Computed values

r2SCAN predicts that In substituting for Al near the a-Al2O3/a-InGa3Zn2O8 interface (4.8 Å deep in the a-Al2O3 layer measured from interface 2, bonded to 5 O) (remark: one site in one model; shallow levels aren't counted) has a stable charge state across the a-InGa3Zn2O8 band gap of 0.00 e.